[r²SCAN] GePb2Si (#24): volume = 30.4 Å³ per atom
[LDA] L12 FePd3: volume = 13.6 Å³ per atom